DFT results

Within r²SCAN with HSE06 band edges, a cobalt interstitial in ordered In0.125Al0.875N in Cm, No. 8 (chemically ordered alloy) (remark: a lower state may be missing) is found to have a no-phonon line energy for electron trapping by the defect in charge state +2 of 2.92 eV, a Franck-Condon shift d_FC for capture of an electron by a center of charge +2 of 0.82 eV and a photoluminescence linewidth at room temperature for recombination of a conduction-band electron with the defect in charge state +2 of 0.58 eV.